Q: What does LDA give for a two-dimensional crystal of hexagonal TiTe2 (titanium telluride) (space group P63mc, No. 186) (4-layer)?
A: The mean density of states in a window of roughly ±0.2 eV centred on E_F is 0.520 states/eV per atom.

Q: What does HISS give for tetragonal intermetallic Ba5Ag (space group P4/mmm, No. 123)?
A: The mean density of states in a window of roughly ±0.2 eV centred on E_F is 1.112 states/eV per atom.

Q: What does PBEsol give for MnIr3Al2 (space group P-3m1)?
A: The mean density of states in a window of roughly ±0.2 eV centred on E_F is 0.361 states/eV per atom, the spin polarisation in the vicinity of the Fermi level is 86.63 %, the G_H is 119.9 GPa, the VRH Young's modulus is 310.0 GPa, the C11 is 431.0 GPa and the C12 is 175.8 GPa.

Q: What does HSE06 give for the (100) surface of Ta4N5 (space group I4/m) (3.4 Å film)?
A: The mean density of states in a window of roughly ±0.2 eV centred on E_F is 0.211 states/eV per atom.

Q: What does r2SCAN+rVV10 give for a (110) slab of cubic intermetallic ZnInSn (space group F-43m, No. 216) (slab thickness = 4.6 Å) (remark: doubtful)?
A: The mean density of states in a window of roughly ±0.2 eV centred on E_F is 0.513 states/eV per atom.

Task: estimate the PBEsol result for a (110) slab of cubic intermetallic TiAuZn2 (space group Fm-3m, No. 225) (slab thickness = 4.4 Å).
Answer: mean density of states in a window of roughly ±0.2 eV centred on E_F 0.952 states/eV per atom

Q: What does PBEsol give for a (100) slab of tetragonal intermetallic SrMgZn (space group P4/nmm, No. 129) (slab thickness = 9.0 Å) (remark: doubtful)?
A: The mean density of states in a window of roughly ±0.2 eV centred on E_F is 0.740 states/eV per atom.

Q: What does PBEsol give for a (110) slab of tetragonal intermetallic Ti2VFe (space group P4/mmm, No. 123) (slab thickness = 8.3 Å)?
A: The mean density of states in a window of roughly ±0.2 eV centred on E_F is 1.116 states/eV per atom.

Q: What does r2SCAN give for a (100) slab of tetragonal intermetallic Mg4PdAl (space group I422, No. 97) (slab thickness = 16.8 Å)?
A: The mean density of states in a window of roughly ±0.2 eV centred on E_F is 0.423 states/eV per atom.

Task: estimate the rev-vdW-DF2 result for a (11-20) slab of rhombohedral intermetallic BaRh2Zn (space group R3m, No. 160) (slab thickness = 6.6 Å).
Answer: mean density of states in a window of roughly ±0.2 eV centred on E_F 1.093 states/eV per atom

Task: estimate the HSE06 result for the (100) surface of Pd3Au3Cu2 (space group Immm) (9.8 Å film).
Answer: mean density of states in a window of roughly ±0.2 eV centred on E_F 0.242 states/eV per atom

Task: estimate the vdW-DF3-opt2 result for the (10-10) surface of La3Rh2NiSn3 (space group P-62m) (19.4 Å film).
Answer: mean density of states in a window of roughly ±0.2 eV centred on E_F 0.623 states/eV per atom

Task: estimate the HSE06 result for a (110) slab of tetragonal intermetallic Ir3Co4Pt (space group P4mm, No. 99) (slab thickness = 9.3 Å).
Answer: mean density of states in a window of roughly ±0.2 eV centred on E_F 0.463 states/eV per atom, spin polarisation in the vicinity of the Fermi level -42.12 % and maximum atom-resolved spin moment 2.417 μ_B

Task: estimate the PBEsol+SOC result for a (001) slab of tetragonal Cu4MnTe4 (copper manganese telluride) (space group I-42m, No. 121) (slab thickness = 5.9 Å).
Answer: mean density of states in a window of roughly ±0.2 eV centred on E_F 0.538 states/eV per atom, maximum atom-resolved spin moment 3.534 μ_B and magnitude of the largest atomic orbital magnetic moment 0.105 μ_B

Task: estimate the r2SCAN result for tetragonal intermetallic Y5PdAl4 (space group P4/mmm, No. 123).
Answer: mean density of states in a window of roughly ±0.2 eV centred on E_F 0.327 states/eV per atom

Q: What does HSE06 give for a (100) slab of orthorhombic intermetallic BaGa2Al4 (space group Cmmm, No. 65) (slab thickness = 9.0 Å) (remark: doubtful)?
A: The mean density of states in a window of roughly ±0.2 eV centred on E_F is 0.332 states/eV per atom.